Calculated properties

crystal	functional	remark	common logarithm of the desorption rate coefficient k_des in s⁻¹ at 200 °C	common logarithm of the desorption rate coefficient k_des in s⁻¹ at 300 °C	common logarithm of the desorption rate coefficient k_des in s⁻¹ at 400 °C
Si2H6* on Mo(111)	detailed balance with unit sticking on rev-vdW-DF2	this method missed its lab check on binding energies; some starts fell apart, so it may be short-lived	-4.8	-1.0	1.7